DFT results

Within PBEsol, monoclinic C₅Nb₆ [C2/m, #12] is found to have a Debye temperature Θ_D from the average sound velocity of 684.0 K.
Within r2SCAN, AsRb₂Tl [Amm2, #38] (in the Cs₂TlAs lattice) is found to have a Debye temperature Θ_D from the average sound velocity of 107.5 K.
Within r2SCAN, BGaSb₂ [R3m, #160] is found to have a Debye temperature Θ_D from the average sound velocity of 331.4 K.
Within PBEsol, Ni₂RhW [I4/mmm, #139] is found to have a Debye temperature Θ_D from the average sound velocity of 424.7 K.
Within PBEsol, B₃W₂ [Cmcm, #63] is found to have a Debye temperature Θ_D from the average sound velocity of 534.5 K.
RhCu4Al5 [C2/m] was studied in PBEsol, where its Debye temperature Θ_D from the average sound velocity equals 486.6 K.
AuMoPt [Cmmm, #65] (in the MoPdPt lattice) was studied in HSE06, where its Debye temperature Θ_D from the average sound velocity equals 342.4 K.
Within PBEsol, CuOsSc₂ [P4/mmm, #123] is found to have a Debye temperature Θ_D from the average sound velocity of 338.4 K.
Cl₅RbZn₂ [C2, #5] was studied in PBEsol, where its Debye temperature Θ_D from the average sound velocity equals 132.7 K.
Within r2SCAN, Cu₂Ta [I4/mmm, #139] is found to have a Debye temperature Θ_D from the average sound velocity of 277.8 K.
Within HSE06, GaLa₂Te [Cmcm, #63] is found to have a Debye temperature Θ_D from the average sound velocity of 238.6 K.
Al₅CoPtTa [Pmm2, #25] was studied in HSE06, where its Debye temperature Θ_D from the average sound velocity equals 431.4 K.
KNaPRb [P6₃mc, #186] was studied in r2SCAN, where its Debye temperature Θ_D from the average sound velocity equals 223.4 K.
Within MACE-MPA-0 (machine-learned potential), KLaTi2O6 [Fm-3m] is found to have a Debye temperature Θ_D from the average sound velocity of 657.2 K.
Within r2SCAN, K₂MgP₂Rb₂ [R3̄m, #166] is found to have a Debye temperature Θ_D from the average sound velocity of 183.3 K.
HNaSe [P2₁/m, #11] was studied in HSE06, where its Debye temperature Θ_D from the average sound velocity equals 194.7 K.